Computed values

clean TiN(100), reaction [C6H5S]* + Mo(CO)6 → [C6H5S]Mo(CO)5* + CO at a full inhibitor layer of benzenethiol (bound by PhSH → C6H5S* + ½ H2; 2.8 per nm²), less one molecule per cell,, 10 Pa gas pressure, 1.78 nm² cell; transition-state theory on r2SCAN+rVV10 (remark: not checked against measurements; with estimated vibrations); log10 of the reverse rate constant in s⁻¹ (250 °C): 9.3; log10 of the reaction probability per collision (250 °C): -9.3
clean W(110) surface, reaction Zr(NMe2)4 → C8H23N4Zr* + H* (by C-H scission; Zr(NMe2)4 = tetrakis(dimethylamido)zirconium) at a full inhibitor layer of aniline (bound by aniline → C6H6N* + ½ H2; 2.7 per nm²), less one molecule per cell,, 10 Pa gas pressure, 1.48 nm² cell; transition-state theory on rev-vdW-DF2//r2SCAN+rVV10 (remark: not checked against measurements; with estimated vibrations); log10 of the reverse rate constant in s⁻¹ (250 °C): 1.9; log10 of the reaction probability per collision (250 °C): -8.1
(0001) face of ruthenium with atomic oxygen adsorbed in one of every four hcp hollows (2×2 periodicity), reaction HfCp(NMe2)3 → C11H22HfN3* + H* (by C-H scission, on the surface's metal atoms; HfCp(NMe2)3 = (cyclopentadienyl)tris(dimethylamido)hafnium), 10 Pa gas pressure, 1.01 nm² cell; transition-state theory on r2SCAN+rVV10 (remark: this method missed its lab check on sticking probabilities; crowded by its periodic images; with estimated vibrations); log10 of the reverse rate constant in s⁻¹ (250 °C): 10.5; log10 of the reaction probability per collision (250 °C): 0.0
clean Cu(110) surface, reaction C5H14NSi* → CH2* + C4H12NSi* at a full inhibitor layer of (dimethylamino)trimethylsilane (bound by SiMe3(NMe2) → SiC5H14N* + ½ H2; 1.9 per nm²), A = 1.08 nm² per cell; transition-state theory on optB88-vdW//r2SCAN+rVV10 (remark: r2SCAN+rVV10 missed its lab check on layers' densities and losses; the products may lie far above their lowest places; the saddle may be that of another motion; with estimated vibrations); log10 of the reverse rate constant in s⁻¹ (250 °C): 11.6